Computed values

- ordered MoS1.5Se0.5, 2D form: GFN1-xTB (tight binding) mean electron effective mass 0.55 electron masses
- antimony(III) telluride, 2D form: PBE+D3(BJ) mean electron effective mass 0.10 electron masses